[DFT (r2SCAN)] Ag₂TcBr₆ (No. 148) (remark: doubtful: it includes the strain energy of another functional's geometry): ΔEf = -0.53 eV atom⁻¹
[WC] RhPt (No. 166) (remark: doubtful: it includes the strain energy of another functional's geometry): ΔEf = -0.01 eV atom⁻¹
[vdW-DF2] Y₂LuSc₃Pd₆ (No. 71): ΔEf = -0.95 eV atom⁻¹
[DFT (r2SCAN)] KAcCl4 (Fd-3m): ΔEf = -2.61 eV atom⁻¹
[DFT-PBEsol] LaPtInGa₂ (No. 129): ΔEf = -0.79 eV atom⁻¹
[DFT (r2SCAN)] SnGe₄Si (No. 8): ΔEf = 0.05 eV atom⁻¹
[DFT (r2SCAN)] Ba₃MoWO₉ (No. 161): ΔEf = -2.89 eV atom⁻¹
[DFT-PBEsol] Sc₅Al₃Ir₄Co₂Ni₂ (No. 6): ΔEf = -0.75 eV atom⁻¹
[MACE-MPA-0 (machine-learned potential)] Rb₄CuAu₃O₈ (No. 8): ΔEf = -0.98 eV atom⁻¹
[DFT-PBEsol] KRb₅Br₆ (No. 8): ΔEf = -1.84 eV atom⁻¹
[DFT (LDA)] B₄PAsSb₂ (No. 160) (remark: doubtful: it includes the strain energy of another functional's geometry): ΔEf = 0.17 eV atom⁻¹
[DFT-PBEsol] YbAl2Ge2 (P-3m1): ΔEf = -0.44 eV atom⁻¹
[DFT-PBEsol] CsLiCu₂Br₄ (No. 23): ΔEf = -1.05 eV atom⁻¹
[r2SCAN+D3(BJ)] SnAsSe₃ (No. 186), two-dimensional crystal, 1-layer: ΔEf = -0.17 eV atom⁻¹
[BEEF-vdW] SnWS3Se (C2/m): ΔEf = -0.29 eV atom⁻¹
[DFT-PBEsol] Co₈MnAl₃Ga₄ (No. 221): ΔEf = -0.41 eV atom⁻¹
[DFT (r2SCAN)] Ca₂RuH₆ (No. 225): ΔEf = -0.71 eV atom⁻¹
[PET-OMat-S (machine-learned potential)] Ta₄Nb₄Ru (No. 139): ΔEf = -0.10 eV atom⁻¹
[MS1] Ba₂HgAs₂ (No. 36) (remark: doubtful: it includes the strain energy of another functional's geometry): ΔEf = -1.02 eV atom⁻¹
[optPBE-vdW] LaRhNiSnAs (No. 129) (remark: doubtful: it includes the strain energy of another functional's geometry): ΔEf = -0.78 eV atom⁻¹
[DFT (r2SCAN)] Ca₂PbI₆ (No. 162), two-dimensional crystal, 1-layer (remark: doubtful: it includes the strain energy of another functional's geometry): ΔEf = -1.64 eV atom⁻¹
[DFT-PBEsol] YPt2Si (Pnma): ΔEf = -1.21 eV atom⁻¹
[SevenNet-0 (machine-learned potential)] TaNbAgF12 (P1) (remark: doubtful: it includes the strain energy of another functional's geometry): ΔEf = -2.67 eV atom⁻¹
[DFT (LDA)] Hf3Ti2W (Cmmm): ΔEf = 0.08 eV atom⁻¹